First-principles data

In2O3 (Ia-3) with Tl on 1.56% of the In sites (4.8×10²⁰ cm⁻³), periodic array of neutral dopants, site beside 6 O, at the undoped r2SCAN lattice, site symmetry 2, no spin-orbit coupling / r2SCAN meta-GGA (remark: not checked against measurements; another form is close in energy, and other methods may prefer it) / energy of the lowest VBM-derived level in the doped crystal relative to the undoped VBM -0.008 eV / weight of the lowest split VBM level in the spectral function 80 % / ΔE on doping of the 2nd-lowest split VBM level 0.051 eV / second-lowest-sublevel spectral weight of the split valence band edge Ev 19 %
rutile (titanium(IV) oxide), vanadium atom occupying a Ti lattice site, charge 0, spin 1/2, about C2v symmetry, nucleus: O with 2 Ti at 1.89 Å and 1 V at 2.16 Å, 2.16 Å from the atom with the most spin / DD-PBE0 on HSE06 geometries (remark: its structure isn't quite that of the measured centre) / isotropic ¹⁷O hyperfine constant A_iso 0.44 MHz / uniaxial hyperfine constant b of the oxygen-17 nucleus (A∥ = a + 2b) -0.36 MHz / ¹⁷O nuclear quadrupole coupling e²Qq/h -1.78 MHz / spin density integrated over the atom's Voronoi cell -0.003 electrons
wurtzite gallium mononitride (space group P6₃mc, No. 186), Nb atom occupying a Ga lattice site (NbGa), charge 0, spin 1, about C3v symmetry, nucleus: N with 3 Ga at 1.93 to 1.94 Å and 1 Nb at 2.07 Å, 2.07 Å from the atom with the most spin, mean of 3 alike / HSE06 hybrid DFT / ¹⁴N HFC principal value Aii (lowest in magnitude) -1.25 MHz / ¹⁴N HFC principal value Aii (second largest in magnitude) -2.89 MHz / ¹⁴N hyperfine A-tensor eigenvalue with the largest absolute value -3.57 MHz / core contribution to A_iso(¹⁴N) -0.06 MHz
oxygen interstitial near the heterointerface of an amorphous HfO₂ film on amorphous InGa₃Zn₂O₈, 0.7 Å from interface 1 in a-HfO₂, bonded to 2 O for q = +2 and to 2 Hf + 2 Zn for q = -2 / HSE06 hybrid DFT (remark: one site in one model; a metastable level; includes a wider rearrangement of the stack; not converged with the cell's size; this method missed its lab check; includes rebonding) / configuration-coordinate difference ΔQ between the 0 and -1 charge states 17.1 amu^½ Å
(110) NiF₂, reaction Ni* + 2 F* + Zn(C2H5)2(g) → Ni vacancy + NiF(C2H5)(g) + ZnF(C2H5)(g) at a top Ni atom (originally bonded to 5 F), 1.20 nm² supercell / HSE06-D3(BJ)//r²SCAN+rVV10 (remark: r2SCAN+rVV10 missed its lab check on which materials etch; another spin state is close in energy) / energy of the overall reaction per atom removed 5.40 eV
free-standing HfO₂ slab (parent phase: antipolar orthorhombic Pbca, orientation: (001), cation layers: 6), Miller indices on a 10.0 × 5.2 × 5.0 Å lattice, bare, 1 Al dopant(s) on Hf sites + 1 H interstitial(s) per 52 Å², dopants in cation layer 2 / PBEsol on r²SCAN+rVV10 geometries (remark: the same calculation in r2SCAN+rVV10 missed its lab check; includes a lasting rearrangement of the host; includes a move of the H to the surface) / dopant site energy relative to the mid-film position (negative = more stable) -1.587 eV per Al
the reaction TiCpCl3* → Ti(cyclo[CCHCHCHCH])Cl3* + H* on Al-terminated γ-TiAl(110) precovered with 6.6 H per nm², 1.37 nm² cell / rev-vdW-DF2 (remark: the layer has a lower arrangement that the search missed; counts from the reactant's rearranged layer; the top may be too high, as its layer is in a higher form than the reactant's) / carbon-hydrogen distance in the activated complex (bond being broken) 1.60 Å / imaginary frequency of the transition state (magnitude, rigid slab) 1048 cm^-1 / q_ads(TS), net Bader charge -2.44 e / ZPE correction to Ea,fwd -0.20 eV
OH-terminated m-ZrO₂(-111) (4.5 bridging OH nm⁻²), C atom (in C11H19O2; bonded to O and 2 C; one of 2 alike) of reacted 2,2,6,6-tetramethyl-3,5-heptanedione (enol) (split into C11H19O2 (on Zr) and H (on O)), adsorbate coverage of 0.56 per nm² / r²SCAN on r²SCAN+rVV10 geometries (remark: other products may be lower; less sure, as electrons probably drifted into a level that the hole pulls down) / atoms-in-molecules (AIM) charge on C with the core vacancy present and its charge counted -0.38 e / increase in the adsorbate's Bader electron population with the core hole (an overestimate of the charge transfer) 0.19
perovskite-phase CaTiO₃ with 1 scandium substituted for titanium and 1 hydrogen interstitial for every 8 formula units, zero-stress geometry in P1, lowest-energy atomic arrangement found, axes chosen so that apc ≤ bpc ≤ cpc / DFT-LDA (remark: not checked against measurements) / cell parameter a 3.765 Å / lattice parameter b 3.790 Å / c 3.826 Å / cell volume divided by the number of formula units 54.57 Å3 / average bond angle at anions shared by neighboring octahedra 151.2 ° / max. cell-angle deviation from 90° 1.4 °
diamond-cubic Ge (space group Fd-3m), Al on Ge's site next to P on Ge's site, at the measured lattice, charge 0, C3v symmetry, local vibrational mode: the highest of 3, shared by the defect's Al and P / r2SCAN meta-GGA / mode kinetic energy fraction on the defect P 0.48 / mode kinetic energy fraction on the defect Al 0.47 / displacement angle θ relative to ⟨111⟩ (defect P) 0 °
wurtzite aluminium nitride (space group P6₃mc, No. 186), Be-Y pair (BeAl–YAl), charge -1, atom: Be with 4 N at 1.74 to 2.03 Å, part of the defect / r²SCAN ΔSCF (remark: such values missed their lab check, which had only other elements) / ΔEB(Be 1s) relative to Be_Al (q = -1) -0.04 eV
hafnon (hafnium(IV) silicate), Cu atom occupying a Hf lattice site (CuHf), net magnetization 2 μB (q = -1), 1 μB (q = -2) / HISS (remark: such barriers missed their lab check, and real ones can be far lower) / Marcus-theory energy barrier to hole capture, initial charge -2 0.05 eV
amorphous ternary oxide containing gallium and zinc in a mole ratio of 1 to 1, Ga atom (neighbours O at 1.84, 1.84 and 1.86 Å; H at 1.61 Å; nearest metal Zn at 2.85 Å; 1.52 Å from the defect) at an O vacancy holding one H (charge +1; as H on metal; the missing O was bonded to 2 Ga and 1 Zn; nearest metals Ga at 1.5 Å, Ga at 2.1 Å, Zn at 2.3 Å, Ga at 3.3 Å and Ga at 3.4 Å) / LAK on r²SCAN geometries (remark: such values missed their lab check; a learned potential made the glass) / ⁷¹Ga QCC (C_Q) -11.5 MHz / quadrupole asymmetry parameter η 0.61
the aqueous cleavage of the In-O bond of InCl2(H2O)-OIn(OH)2(H2O) (a cluster model of In2O3) by HF with H3O⁺, 3 further explicit waters, etchant at 1 mol/L, its parts already together, a path on which the metal first binds the new group / r²SCAN-D4/SMD//B3LYP-D4 (remark: this method missed its lab check; includes the metal's uptake of water; the metal may hold too few waters; forms with a further bridge, which can be much lower, were left out) / activation free energy from the separated reactants to the first transition state (In–F bond formation) at 25 °C -100.9 kJ mol⁻¹ / G(intermediate) − G(separated reactants) at 25 °C (bond intact, new non-aqua ligand on the metal) -129.6 kJ mol⁻¹ / ΔG‡(TS2) with respect to the separated reactants for In–O bond scission at 25 °C -89.2 kJ mol⁻¹ / Gibbs free energy of the product complex relative to the separated reactants at 25 °C -106.6 kJ mol⁻¹
gaseous PO(OH), name: hydroxooxophosphorus / G0W0@ωB97X-D3(BJ)//ωB97X-D3(BJ) / vertical ionization energy from occupied level 1 (counted from the HOMO, degenerate levels as one) 11.3 eV / vertical ionization energy from occupied level 2 (counted from the HOMO, degenerate levels as one) 12.8 eV / vertical ionization energy from occupied level 3 (counted from the HOMO, degenerate levels as one) 13.0 eV / vertical ionization energy from occupied level 4 (counted from the HOMO, degenerate levels as one) 15.0 eV / vertical ionization energy from occupied level 5 (counted from the HOMO, degenerate levels as one) 15.4 eV / vertical ionization energy from occupied level 6 (counted from the HOMO, degenerate levels as one) 16.8 eV
bare (010) face of beta-Ga₂O₃, F atom (bonded to C; F-C 1.33 Å; one of 3 alike) of intact adsorbed hexafluoroacetylacetone (enol), adsorbate coverage of 0.73 per nm² / r²SCAN ΔSCF on r²SCAN+rVV10 geometries (remark: not checked against measurements; the surface is metastable, as it has a lower form; at best metastable, as a reacted form is lower; a bond of the surface opens) / core-level F 1s binding-energy shift (relative to F bonded to C in gaseous Hhfac, F-C 1.35 Å) -0.63 eV / initial-state part of the F 1s shift (relative to F bonded to C in gaseous Hhfac, F-C 1.35 Å) 0.18 eV / final-state (screening) part of the F 1s shift (relative to F bonded to C in gaseous Hhfac, F-C 1.35 Å) -0.81 eV